interstitial O near the a-SiO2/a-InGaZnO4 interface (model 2), 4.0 Å into the amorphous InGaZnO4 from interface 2, bonded to 2 In + 1 Zn at charge +2, bonded to 2 In + 1 Zn at charge -2 by TASK (remark: one site in one model; the glass itself may hold the carrier; the defect moves or rebonds away from this site; the same calculation in HSE06 missed its lab check) → transition level above valence band of amorphous InGaZnO4 (+1/0) 0.14 eV